Calculated properties

- NaSbTe2 (space group R-3m): r²SCAN+rVV10 crystal density 5.33 g/cm^3, E_hull (compound itself excluded from the hull) -30 meV atom⁻¹, cohesive energy (E_coh) 2.75 eV/atom; vs expt.: NaSbTe2 (cubic, Fm-3m): density 5.24 g/cm³ (X-ray density, metastable, quenched)